DFT results

crystal  symmetry  case  experiment  functional  result
Nd2MnGaO6  P21/c  (11-3) surface  -  r²SCAN  E_surf 1.14 J/m2
Mg2N2Sr(10-12) slab  P-3m1, No. 164  -  -  r²SCAN+rVV10  E_surf 1.20 J/m2
B2RuY(201) slab  Pnma, No. 62  -  -  r²SCAN  E_surf 2.13 J/m2
CuSn3Sr(131) slab  Cmmm, No. 65  -  -  r²SCAN  molecular NH3 adsorption energy (DFT, r2SCAN) -0.79 eV
AlInSrTe4(100) slab  P4/nbm, No. 125  -  -  r²SCAN  IP 5.81 eV
Cu2Rh3Sb  P-3m1, No. 164  -  -  r²SCAN  density 11.02 g/cc; ΔE vs. competing phases 0 meV/atom; cohesive energy per atom 4.65 eV atom⁻¹; DOS at the Fermi level 0.66 per eV per atom
Nd2S2Te  Pnma, No. 62  -  -  the study of doping limits (r²SCAN+rVV10, against HSE06's band edges)  p-type Fermi-level pinning energy above the valence-band maximum -0.16 eV; n-type pinning energy below the CBM -1.37 eV; larger of the n-type and p-type doping limits -0.16 eV
rammelsbergite (nickel diarsenide)  Pnnm, No. 58  -  density 7.1 g/cm³ (rammelsbergite)  r²SCAN  density 7.10 g/cc; ΔE vs. competing phases -55 meV/atom; cohesive energy per atom 3.74 eV atom⁻¹; DOS at the Fermi level 0.39 per eV per atom